Q: What does r²SCAN+rVV10 give for C5H3BrO2 [Pna21]?
A: The C 2p orbital occupancy per atom is 2.6, the normalized first moment of the occupied C 2p projected density of states about the VBM is -5.51 eV, the H 1s orbital occupancy per atom is 0.7, the normalized first moment of the occupied H 1s projected density of states about the VBM is -6.28 eV, the O 2p orbital occupancy per atom is 4.4 and the normalized first moment of the occupied O 2p projected density of states about the VBM is -4.33 eV.

Q: What does r²SCAN+rVV10 give for the Ba-La-Rh compound Ba7LaRh3 [R3m]?
A: The number of electrons outside the atoms per formula unit is 0.36.

Task: estimate the r²SCAN+rVV10 shifted to the HSE06 gap result for KVH2Cl8 [P-1].
Answer: long-wavelength refractive index 2.13, high-frequency dielectric constant 4.54, refractive index at 589 nm 2.83, long-wavelength refractive-index anisotropy 0.135, Δn at 589 nm 0.861 and photon energy at which the direct absorption coefficient reaches 1 μm⁻¹ 1.94 eV

Task: estimate the r2SCAN result for monoclinic double perovskite NbScSr2O6.
Answer: mean atoms-in-molecules (AIM) basin volume for Sr 16.1 Å^3, mean atoms-in-molecules (AIM) basin volume for Sc 8.1 Å^3, mean atoms-in-molecules (AIM) basin volume for Nb 8.7 Å^3 and mean atoms-in-molecules (AIM) basin volume for O 13.7 Å^3

Task: estimate the r²SCAN shifted to the HSE06 gap result for CsCaAlF6 [Imma].
Answer: photon energy at which the direct absorption coefficient reaches 1 μm⁻¹ 9.30 eV, calculated energy difference ΔE (absorption onset minus band gap) 0.16 eV, photon energy at which the direct absorption coefficient reaches 10 μm⁻¹ 10.29 eV, α at 589 nm (direct transitions only) 0.00 per μm and theoretical maximum power conversion efficiency of a 0.5 μm thick solar cell from direct absorption 0.0 %

Q: What does r2SCAN give for the Sc-Hf compound Sc3Hf2 [C2/c]?
A: The minimum scandium–hafnium bond distance d_min is 3.11 Å and the shortest Sc–Sc bond length is 3.13 Å.

Task: estimate the r2SCAN result for ordered RhSb0.25As0.75 [Pm].
Answer: D(EF) 0.44 per eV per atom

Task: estimate the r2SCAN result for Y8P3OS4 [R-3m].
Answer: heat of formation -2.21 eV atom⁻¹

Q: What does r²SCAN+U+rVV10 give for francium molybdenum chloride (Fr2MoCl6) [Fm-3m]?
A: The magnetic moment per atom is 0.22 Bohr magnetons per atom.

Q: What does r²SCAN+U give for Yb2PdWO6 [C2/m]?
A: The minimum tungsten–oxygen bond distance d_min is 1.89 Å, the minimum palladium–oxygen bond distance d_min is 2.19 Å and the minimum ytterbium–oxygen bond distance d_min is 2.19 Å.

Q: What does HSE06 give for strontium nickel oxide (Sr3Ni2O5) [Immm]?
A: The calculated energy band gap is 2.33 eV.

Q: What does r2SCAN give for the Sr-Ag-Au-Zn compound Sr2AgAu6Zn [C2/m]?
A: The avg. Bader charge (Sr) is 1.51 e, the avg. Bader charge (Ag) is -0.02 e, the avg. Bader charge (Au) is -0.58 e and the avg. Bader charge (Zn) is 0.49 e.